Computed values

With r²SCAN, we obtain for Ni6HfGe6 [P6/mmm] (+1.5% equibiaxial strain in (0001)) a lattice strain Δd/d_0 of the (0001) planes of -0.761 %.

With r²SCAN, we obtain for CuTlO2 [P63/mmc] (+3% equibiaxial strain in (0001)) a lattice strain Δd/d_0 of the (0001) planes of -2.144 %.

Calculations on PdZr3Hf3Sb2 [P-62m] (+1.5% equibiaxial strain in (0001)) with r²SCAN yield a lattice strain Δd/d_0 of the (0001) planes of -1.325 %.

Calculations on MoV2O6 [P-31m] (+3.6% equibiaxial strain in (0001)) with r²SCAN yield a lattice strain Δd/d_0 of the (0001) planes of -3.926 %.